Simulation summary

- a-InGaZnO4 at a low density of 5.24 g/cm³, In atom (neighbours O at 2.08, 2.08 and 2.20 Å; nearest metal Zn at 3.04 Å; 4.01 Å from the defect) with the most spin in its sphere at an O vacancy holding one H (charge 0; as H on metal; the missing O was bonded to 2 Ga and 1 Zn; nearest metals Zn at 1.8 Å, Ga at 2.0 Å, Ga at 2.8 Å, Ga at 3.7 Å and Ga at 4.0 Å): r²SCAN (remark: a learned potential made the glass; this form is never the stable one in HSE06) net s spin on the atom (in its PAW sphere) 0.202 electrons, net p spin on the atom (in its PAW sphere) 0.090 electrons, net d spin on the atom (in its PAW sphere) -0.003 electrons
- a-InGaO (In:Ga = 1:1), In atom (neighbours O at 2.05, 2.05, 2.05 and 2.07 Å; nearest metal Ga at 3.16 Å; 4.93 Å from the defect) at an O vacancy with one H 3.1 Å away (charge 0; as H on metal; the missing O was bonded to 1 In and 2 Ga; the metals nearest to the vacant site are Ga at 1.9 Å, Ga at 2.2 Å, In at 2.2 Å, Ga at 2.6 Å and Ga at 3.5 Å): LAK on r²SCAN geometries (remark: a learned potential made the glass; it may ionize in a larger cell; this form is never the stable one in HSE06) net s spin on the atom (in its PAW sphere) 0.002 electrons, net p spin on the atom (in its PAW sphere) 0.000 electrons, net d spin on the atom (in its PAW sphere) 0.000 electrons
- a-GaZnO (Ga:Zn = 2:1), Zn atom (neighbours O at 1.89, 2.00, 2.00 and 2.11 Å; nearest metal Ga at 3.11 Å; 5.13 Å from the defect) at an O vacancy holding one H (charge 0; as H on metal; the missing O was bonded to 3 Ga; nearest metals Ga at 2.2 Å, Ga at 2.3 Å, Ga at 2.4 Å, Ga at 2.7 Å and Zn at 3.0 Å): LAK on r²SCAN geometries (remark: a learned potential made the glass; this form is never the stable one in HSE06) net s spin on the atom (in its PAW sphere) 0.004 electrons, net p spin on the atom (in its PAW sphere) 0.002 electrons, net d spin on the atom (in its PAW sphere) 0.001 electrons
- amorphous In-Ga-Zn oxide (In:Ga:Zn = 2:3:1), Ga atom (neighbours O at 1.86, 1.89, 1.93 and 2.17 Å; H at 1.65 Å; nearest metal Ga at 3.16 Å; 1.65 Å from the defect) at an O vacancy holding one H (charge 0; as H on metal; the missing O was bonded to 2 In and 2 Ga; nearest metals Ga at 2.0 Å, Ga at 2.0 Å, In at 2.5 Å, In at 2.5 Å and In at 3.5 Å): HSE06 on r²SCAN geometries (remark: a learned potential made the glass; this form is never the stable one in HSE06) net s spin on the atom (in its PAW sphere) 0.015 electrons, net p spin on the atom (in its PAW sphere) 0.020 electrons, net d spin on the atom (in its PAW sphere) 0.003 electrons